formula; space group; system; theory; ionization energy [eV]
In2AlAs2Sb; I-4m2; (100) surface, 6.5 Å film; HISS+SOC; 5.21
Hg2Zn3Se2Te3; #160; (11-20) slab, film thickness 4.3 Å; DFT-LDA; 5.55
KAgC2; #123; (1 1 0) slab, film thickness 6.0 Å; TASK; 5.18
Pb2CdSe3; #164; (10-10) slab, film thickness 14.6 Å; DFT (r2SCAN); 5.00
Ca2PbSnO6; P21/c; (010) surface, 8.7 Å film; AM05; 5.95
Ba2GeNAs; #11; (0 1 0) slab, film thickness 4.2 Å; optPBE-vdW; 3.19
MgSb2F8; -; neutral vacant Sb site (Va_Sb) in a sheet, supercell size: 33 atoms; r2SCAN+D3(BJ)-ATM; 7.68
SrPdTe; I41md; (110) surface, 14.1 Å film; hybrid DFT (HSE06); 4.02
Cd3ZnSe3Te; Cm; (010) surface, 8.6 Å film; DFT (r2SCAN); 5.93
In2TeSe; #164; nanosheet, 2-layer-thick film; rev-vdW-DF2; 5.69
Ca2MnBr6; C2/m; sheet, 1 layer; rVV10; 6.37
ZrTi3Se8; R-3m; sheet, 2 layers; HSE06+D3(BJ); 5.50
RaPo3; #127; (1 0 0) slab, film thickness 8.2 Å; hybrid DFT (HSE06); 5.30
Sc6PtSe5; #12; (0 1 0) slab, film thickness 5.7 Å; DFT (PBEsol); 3.19
LiCaGaN2; #14; (0 1 0) slab, film thickness 13.8 Å; MS1; 3.87
Ga2PSb; #8; (0 1 0) slab, film thickness 8.2 Å; PBEsol+D3(BJ); 4.87